| compound | system | functional | remark | result |
|---|---|---|---|---|
| non-crystalline GeSe2 | one CH4 molecule, lowest-energy site in one cell, centered 1.9 Å from the nearest atom of the pristine glass, shortest contact H–Se 2.99 Å | r2SCAN+rVV10 | not checked against measurements; a learned potential made the glass; counted from a lower form of the glass | incorporation energy relative to the isolated gas species (negative if bound) -0.24 eV; ZPE term in the dissolution energy 0.04 eV |
| B1 MgO | pair made of a B-for-Mg substitution and a Sc-for-Mg substitution, charge +1, spin 1/2, about Cs symmetry, nucleus: Sc with 6 O at 2.04 to 2.19 Å, part of the defect, 3.45 Å from the atom with the most spin | PBEsol on HSE06 geometries | - | spin density integrated over the atom's Voronoi cell 0.001 electrons |
| amorphous In-Ga-Zn oxide (In:Ga:Zn = 5:1:6) | O atom (bonded to 3 In and 1 Zn; 3.03 Å from the defect) at interstitial H (charge -1; as H on metal; nearest metals In at 1.9 Å, In at 2.1 Å, Zn at 2.7 Å, Zn at 2.9 Å and In at 3.1 Å) | HSE06 on r2SCAN geometries | such values missed their lab check; a learned potential made the glass; usually not the lowest form at this charge; the sign means little, as η is near 1 | electric quadrupole coupling constant C_Q of the O-17 nucleus -3.86 MHz |
| hydroxylated m-HfO2(-111) with 2.3 terminal OH, 2.3 bridging OH and 2.3 H2O per nm² | surface O atom (bonded to H and Hf, and to Zr of the adsorbate; 0.1 Å below the adsorbate-free surface's top heavy atom) beside the adsorbed product of the step O-H* + Zr(NMe2)4 → O-Zr(NMe2)3* + HNMe2, at a coverage of 0.76/nm² | r2SCAN on r2SCAN+rVV10 geometries | the product may have lower forms | ground-state Bader charge of O -1.33 e; Bader charge on O in the core-hole state, including the charge of the hole -1.00 e |